First-principles data

Task: estimate the r2SCAN+U+rVV10 result for KCo2MnCl8 (R-3).
Answer: energy of formation -1.26 eV per atom

Q: What does r2SCAN+rVV10 give for UTl2O2Cl4 (C2/m)?
A: The mean Bader charge (Tl) is 0.80 e, the mean Bader charge (U) is 2.87 e, the mean Bader charge (O) is -0.92 e and the mean Bader charge (Cl) is -0.65 e.